DFT (LDA) predicts that orthorhombic TiVMo2N2 [Amm2, No. 38] has an average DOS within approximately ±0.2 eV of the Fermi level of 0.646 states/eV per atom. DFT-PBEsol predicts that tetragonal Pt5AgSi [P4/mmm, No. 123] has a bulk modulus of 231 GPa.